compound & case & theory & integrated spin density summed over all C sites [electrons] & integrated spin density summed over all Ga sites [electrons] & integrated spin density summed over all Si sites [electrons] & integrated spin density summed over all V sites [electrons] \\
\hline
4H-SiC & substitutional gallium on the silicon site paired with substitutional vanadium on the silicon site, 4H, charge state -1, S = 1/2, hexagonal and quasi-cubic Si sites, approximately Cs symmetry & PBEsol on HSE06 geometries & -0.01 & 0.00 & 0.10 & 0.91 \\